When ZnSe (F-43m) at a substitutional P doping level of 3.4×10²⁰ cm⁻³ (Se-site dopant fraction x = 1.56%) (neutral dopants arranged periodically, cell fixed to the undoped r2SCAN cell) is calculated with r2SCAN (remark: not checked against measurements), the difference in Fermi level depth in the valence band (with SOC minus without, undoped host, rigid bands, equal hole count) is 0.066 eV.
We ran r2SCAN on GaP (F-43m) at a substitutional C doping level of 3.9×10²⁰ cm⁻³ (P-site dopant fraction x = 1.56%) (neutral dopants arranged periodically, cell fixed to the undoped r2SCAN cell) (remark: not checked against measurements) and found that its difference in Fermi level depth in the valence band (with SOC minus without, undoped host, rigid bands, equal hole count) is 0.026 eV.
We ran r2SCAN on heavily beryllium-doped 3C-SiC (F-43m, doping concentration 3.0×10²¹ cm⁻³, 6.25% Si-site substitution) (ordered neutral dopants, r2SCAN lattice parameters of the pristine host, site symmetry -43m) (remark: not checked against measurements; another form is close in energy, and other methods may prefer it) and found that its difference in Fermi level depth in the valence band (with SOC minus without, undoped host, rigid bands, equal hole count) is 0.005 eV.